{"formula": "α-cristobalite SiO2(101) with 4.9 ≡Si-OH per nm² (one OH per surface Si bearing it)", "case": "etch step (*O)3Si(OH) + H2O(g) + H2O(g) → (*O)2Si(OH)2 + *OH + H2O(g) (H2O breaking the Si-O back bond, with a second H2O as the proton's relay), surface area of 1.63 nm² per cell", "xc": "rev-vdW-DF2//r²SCAN+rVV10", "remark": "not checked against measurements", "E_ads of both molecules together before reaction (negative if bound) [eV]": -1.42, "E_rxn, isolated reactants to isolated products [eV]": 0.43, "best-site net reaction energy including product desorption, relative to the separated reactants [eV]": -0.06, "energy of reaction from the isolated reactants to the adsorbed products, without desorption [eV]": 0.08}